Crystal & Space group & System & Theory & E_vac − E_VBM [eV] \\
\hline
(100)-oriented CdSiN2 surface & Pna2_1 & - & r²SCAN & 5.2 \\
osmium diselenide (OsSe2) & Pnnm & (101) face & r²SCAN & 4.8 \\
(0001)-oriented KNbTeO6 surface & P-31c & - & r²SCAN & 5.9 \\
(21-34)-oriented La3ScO6 surface & R-3 & - & r²SCAN & 4.3 \\